## zincblende AlN
HSE03 results
calculated Eg: 4.3 eV
expt.: band gap = 5.34 eV (zincblende)

## rhombohedral ordered Si₀.₅Ge₀.₃Sn₀.₂ in R3m, No. 160, arsenic replacing germanium (AsGe) (next to 1 Si and 3 Sn), 11.1% As doping
PBE results
calculated energy separation between the highest filled and lowest empty states: 0.000 eV

## Hf₄PtCd, (100) film, approximately 12 Å in thickness, {001}-oriented with respect to the parent tetragonal axes
PBE results
work function Φ: 4.2 eV

## alpha-Si₃N₄ in P31c, No. 159, cerium replacing silicon (CeSi) (site 1 of 2), substitution level 1/12
PBEsol results
substitution energy: 2.7 eV

## PdF4 in I41md, (100) surface, 9.9 Å film
PBEsol results
work function Φ: 8.7 eV

## tetragonal ordered K₀.₅Rb₀.₅H in P4/mmm, No. 123
PET-OMAD-S (machine-learned potential) results
mixing enthalpy with respect to Fm3̄m RbH and Fm3̄m KH: 8.047 meV/atom

## trigonal Ta₂WMo₃C₃N₃ in P31m, No. 157
r2SCAN results
ΔHf: -0.5 eV atom⁻¹

## alpha-Ga(010) surface, 15.3 Å thick layer
LDA results
remark: doubtful: it includes the strain energy of another functional's geometry
surface energy γ: 1.2 J/m^2
expt.: Ga (Cmce): mean surface energy = 0.77 J/m² (293 K)

## rhombohedral ordered Si₀.₅Ge₀.₂₅Sn₀.₂₅ in R3m, No. 160
LDA results
density of states within about 0.4 eV of the Fermi energy: 0.097 states/eV per atom

## cubic NbCo₂ in Fd3̄m, No. 227, neutral niobium vacancy (VNb), 24-atom host supercell, Co-rich regime
SevenNet-0 (machine-learned potential) results
ΔEf: 1.7 eV

## V₂O₅, (010) film, thickness ≈ 12 Å, Se substituted for the outermost O
PBE results
ionization potential (IP): 6.0 eV

## trigonal ordered Ge₀.₂₅Si₀.₇₅ in P3m1, No. 156, arsenic replacing silicon (AsSi) (site 5 of 9), substitution level 1/27
PBE results
substitution energy: 0.6 eV

## marcasite-type FeP₂(010) surface, 11.3 Å thick layer
r2SCAN results
remark: doubtful
electron affinity (EA): 5.1 eV

## cubic Fe₇Co in Im3̄m, No. 229, manganese replacing cobalt (MnCo), substitution level 1/4
PBEsol results
a: 5.583 Å
average bond length at the dopant site (8 nearest neighbors): 2.408 Å
lattice volume change on a per-atom basis: -0.511 %

## rhombohedral FePt₂Ni₄ in R3̄m, No. 166
PBE results
density of states within about 0.2 eV of the Fermi energy: 1.362 states/eV per atom
electron spin polarization in an energy window around EF: -71.54 %
largest local spin magnetic moment μ_spin: 2.906 Bohr magnetons

## monoclinic ordered Sc₀.₅Al₀.₅N in C2/m, No. 12, lead replacing aluminum (PbAl) (site 2 of 2), substitution level 1/6
SCAN results
remark: doubtful: it includes the strain energy of another functional's geometry
substitution energy: 6.8 eV